First-principles data

Crystal; Case; Theory; Electron work function [eV]; expt.
WC-type MoC; (11-20) facet, film thickness 5.8 Å; DFT (PBE); 4.24; MoC (phase not stated): work function = 3.8 eV